| compound | space group | system | method | result | experiment |
|---|---|---|---|---|---|
| Al5P3As2 | Imm2, No. 44 | (100)-oriented surface, 4.0 Å thick film | PBE | ionization energy 5.86 eV | - |
| Cu2ZnSiSe4 | I-4, No. 82 | Ga_Zn, 1/4 substitution | PBEsol | calculated maximum bandgap in the neighbourhood of the Fermi energy 0.409 eV; calculated ε(lowest unoccupied) − ε(highest occupied) 0.000 eV | undoped Cu2ZnSiSe4 (wurtz-stannite, Pmn21): band gap 2.2 eV (300 K, indirect) |